First-principles data

- W$_2$Pt$_3$ (space group I4/mmm, tetragonal), on the lattice of Cr2Pt3: DFT-PBEsol density of states within about 0.2 eV of the Fermi energy 0.724 states/eV per atom